First-principles data

Neutral Mg on the Al site in Mg₄Pt₅Al in P4/mmm, No. 123 (40-atom cell, from the pure elements) was studied in DFT (PBEsol), where its defect formation enthalpy ΔH_f equals 0.4 eV.
A neutral S vacancy (site 3 of 6) in MgCd2S3 in Cm (36-atom cell, from the pure elements) was studied in hybrid DFT (HSE06) (remark: doubtful: it includes the strain energy of another functional's geometry), where its defect formation enthalpy ΔH_f equals 3.1 eV.
Within AM05, a neutral Si interstitial in Ca₂Al₃Si₄ in P2₁, No. 4 (36-atom cell, from the pure elements) (remark: doubtful: it includes the strain energy of another functional's geometry) is found to have a defect formation enthalpy ΔH_f of 1.7 eV.
Within DFT (PBEsol), a neutral vacancy on the Cl sublattice in tetragonal yttrium oxychloride (24-atom cell, from the pure elements) is found to have a defect formation enthalpy ΔH_f of 4.1 eV.
Within DFT (r2SCAN), a neutral Ag-on-Cu antisite in FeAg2CuO4 in P2/m (32-atom cell, from the pure elements) (remark: doubtful) is found to have a defect formation enthalpy ΔH_f of 1.9 eV.
Within hybrid DFT (HSE06), a neutral vacancy on the Ag sublattice in SrAg₂Te₂ in P3̄m1, No. 164 (45-atom cell, from the pure elements) (remark: doubtful: it includes the strain energy of another functional's geometry) is found to have a defect formation enthalpy ΔH_f of 0.9 eV.
A neutral vacancy on the Ti sublattice in Hf₂TiCN₂ in P3̄m1, No. 164 (24-atom cell, from the pure elements) was studied in DFT (r2SCAN), where its defect formation enthalpy ΔH_f equals 3.3 eV.
A neutral vacancy on the Cu sublattice (next to 4 Al, 7 Cu and 3 Ru) in Ru₂Cu₇Al₃ in P3m1, No. 156 (36-atom cell, from the pure elements) was studied in DFT (PBEsol), where its defect formation enthalpy ΔH_f equals 0.4 eV.
A neutral vacancy on the In sublattice (site 5 of 7) in In₇N₂P₂Sb₃ in R3m, No. 160 (42-atom cell, from the pure elements) was studied in r2SCAN+SOC (remark: doubtful: it includes the strain energy of another functional's geometry), where its defect formation enthalpy ΔH_f equals 1.3 eV.
Within mBEEF, neutral In on the Ir site in Ti₂Ir₂In in P4/mbm, No. 127 (40-atom cell, from the pure elements) (remark: doubtful: it includes the strain energy of another functional's geometry) is found to have a defect formation enthalpy ΔH_f of 1.3 eV.
Neutral Te on the Se site (site 3 of 3) in Mg₂Zn₃Se₃Te₂ in Cm, No. 8 (30-atom cell, from the pure elements) was studied in PBEsol+D3(BJ) (remark: doubtful: it includes the strain energy of another functional's geometry), where its defect formation enthalpy ΔH_f equals 0.9 eV.
A neutral vacancy on the As sublattice (next to 6 Nb) in TaNb₇As₂P₆ in Cm, No. 8 (32-atom cell, from the pure elements) was studied in DFT (PBEsol), where its defect formation enthalpy ΔH_f equals 3.9 eV.
Neutral Sr on the Pt site in BaSrPtZn in R3m, No. 160 (28-atom cell, from the pure elements) was studied in DFT (r2SCAN), where its defect formation enthalpy ΔH_f equals 4.1 eV.
Within DFT (r2SCAN), a neutral vacancy on the B sublattice (site 5 of 6) in B₆As₅Sb in Pm, No. 6 (48-atom cell, from the pure elements) is found to have a defect formation enthalpy ΔH_f of 2.1 eV.
Within MACE-MPA-0 (machine-learned potential), neutral Ge on the Sn site (site 1 of 4) in Sn₄Ge₁₁Si in P3m1, No. 156 (48-atom cell, from the pure elements) is found to have a defect formation enthalpy ΔH_f of -0.1 eV.
A neutral Nb interstitial in NbW₂MoS₈ in Pmm2, No. 25 (24-atom cell, from the pure elements) was studied in MS-B86bl (remark: doubtful: it includes the strain energy of another functional's geometry), where its defect formation enthalpy ΔH_f equals 0.5 eV.
Within hybrid DFT (HSE06), neutral H in an interstitial position in Nb₂IrSi₂ in C2/m, No. 12 (30-atom cell, from the pure elements) (remark: doubtful: it includes the strain energy of another functional's geometry) is found to have a defect formation enthalpy ΔH_f of 0.1 eV.
Neutral Pb on the Se site (site 1 of 7) in Pb₅Sn₃SSe₇ in Pm, No. 6 (32-atom cell, from the pure elements) was studied in DFT (r2SCAN), where its defect formation enthalpy ΔH_f equals 2.5 eV.
Within OFR2, neutral Mg on the Al site in Mg₄La₅Al in P4/mmm, No. 123 (40-atom cell, from the pure elements) (remark: doubtful: it includes the strain energy of another functional's geometry) is found to have a defect formation enthalpy ΔH_f of 0.4 eV.
A neutral vacancy on the Rh sublattice (4-fold site) in LaRh₆Si₃Sb in P6̄m2, No. 187 (33-atom cell, from the pure elements) was studied in hybrid DFT (HSE06) (remark: doubtful: it includes the strain energy of another functional's geometry), where its defect formation enthalpy ΔH_f equals 1.6 eV.
A neutral vacancy on the Pd sublattice in tetragonal palladium oxide (32-atom cell, O-rich) was studied in SevenNet-l3i5 (machine-learned potential), where its defect formation enthalpy ΔH_f equals -0.1 eV.
Within r2SCAN+D3(BJ)-ATM, neutral Sc on the In site in Sc₄In₂AlN₇ in C2/m, No. 12 (42-atom cell, from the pure elements) is found to have a defect formation enthalpy ΔH_f of -4.7 eV.
Within mBEEF, neutral Rh on the La site in La₄Rh₃ in I4̄3d, No. 220 (28-atom cell, La-rich) (remark: doubtful: it includes the strain energy of another functional's geometry) is found to have a defect formation enthalpy ΔH_f of 3.7 eV.
A neutral vacancy on the Si sublattice (5-fold site) in CaNiSi₃ in I4mm, No. 107 (25-atom cell, from the pure elements) was studied in DFT (PBEsol), where its defect formation enthalpy ΔH_f equals 1.5 eV.
Within revTPSS, a neutral vacancy on the Li sublattice in LiAg₃Br₄ in I4̄2m, No. 121 (32-atom cell, from the pure elements) (remark: doubtful: it includes the strain energy of another functional's geometry) is found to have a defect formation enthalpy ΔH_f of 3.3 eV.
A neutral vacancy on the Sr sublattice (site 1 of 2) in Sr₃LaTaAl₃O₁₂ in Amm2, No. 38 (40-atom cell, from the pure elements) was studied in hybrid DFT (HSE06) (remark: doubtful: it includes the strain energy of another functional's geometry), where its defect formation enthalpy ΔH_f equals 10.4 eV.
Within WC, neutral Te on the Se site (site 1 of 4) in GaAlTeSe in P3m1, No. 156 (48-atom cell, from the pure elements) (remark: doubtful: it includes the strain energy of another functional's geometry) is found to have a defect formation enthalpy ΔH_f of 0.4 eV.
A neutral Hf-on-Ta antisite (next to 4 Hf, 4 Si and 7 Ta) in HfTa3Si2 in Fmm2 (36-atom cell, from the pure elements) was studied in r2SCAN+SOC (remark: doubtful: it includes the strain energy of another functional's geometry), where its defect formation enthalpy ΔH_f equals -0.2 eV.
Within DFT (LDA), a neutral vacancy on the Al sublattice (site 2 of 3) in GaAl₅P₆ in R3, No. 146 (48-atom cell, from the pure elements) (remark: doubtful: it includes the strain energy of another functional's geometry) is found to have a defect formation enthalpy ΔH_f of 5.4 eV.
Within hybrid DFT (HSE06), neutral Li in an interstitial position in carbon nitride imide (HC₂N₃) (72-atom cell, from the pure elements) (remark: doubtful: it includes the strain energy of another functional's geometry) is found to have a defect formation enthalpy ΔH_f of 3.7 eV.
Within MS0, neutral Nb on the Sn site (site 2 of 2) in NbMoSn₂S₈ in Pmm2, No. 25 (24-atom cell, from the pure elements) (remark: doubtful: it includes the strain energy of another functional's geometry) is found to have a defect formation enthalpy ΔH_f of -2.9 eV.
Within hybrid DFT (HSE06), a neutral vacancy on the Ni sublattice (site 1 of 3) in Mg₂LaNi₉ in R3̄m, No. 166 (36-atom cell, from the pure elements) (remark: doubtful: it includes the strain energy of another functional's geometry) is found to have a defect formation enthalpy ΔH_f of 0.9 eV.